DFT results

- cubic antiperovskite Ba3NAs, under uniaxial strain of +1% in the [111] direction, other dimensions fixed: DFT-PBEsol (remark: without LO-TO splitting) highest zone-center phonon 117 cm-1
- WSiC2 [P63mc]: DFT-PBEsol formation energy 0.29 eV/atom
- cobalt nickel silicide Co4NiSi10 [Immm], +1.6% biaxial strain parallel to (001): MACE-MPA-0 (machine-learned potential) energy relative to the unstrained cell 6.586 meV/atom, mean in-plane stress, positive in tension 4.835 GPa
- TiSTe [P-3m1], on the lattice of MoSTe: DFT-PBE magnetic moment 0.02 μB/atom
- NiAs-type MoN [P63/mmc], +0.75% uniaxial strain along [0001]: DFT-PBEsol mean transverse strain -0.209 %
- Ga2Si2O7 [C2/c]: HSE06@PBE theoretical band gap 5.83 eV
- Ti2ZrO6 [Immm]: SevenNet-0 (machine-learned potential) volume 10.1 Å³/atom
- indium scandium lanthanum oxide In2ScLaO6 [P-6m2]: DFT-PBE bulk modulus 120 GPa
- Lu2ScInN4 [I-4m2]: DFT-PBE volume 13.1 Å³/atom
- SiSn [Imm2]: DFT-HSE06 theoretical smallest direct gap 0.263 eV
- scandium gallium nitride ScGaN2 [P4/mmm]: PET-OMat-S (machine-learned potential) volume 10.8 Å³/atom
- titanium chromium boride TiCrB3 [Cmcm], at the lattice parameters of TiMoB3: WC density of states within about 0.2 eV of the Fermi level 0.451 states/eV per atom, spin polarisation near the Fermi level 39.81 %, largest spin moment on one atom 1.272 μB
- W-Mo-Co compound W3Mo3Co7 [R3m], under uniaxial strain of +3% in the [0001] direction, other dimensions fixed: DFT-PBEsol mean distance to the nearest neighbour 2.486 Å, shortest distance from Mo to its first shell of neighbours 2.676 Å, longest distance from Mo to its first shell of neighbours 3.022 Å
- α-NbPd3: DFT-PBE theoretical band gap 0.00 eV
- Ga5AlP5As [Cm], at 0.5 gigapascals: DFT (LDA) (remark: doubtful) electron effective mass 0.24 m_e
- AgCrS2 [R3m]: DFT-PBE formation energy -0.47 eV/atom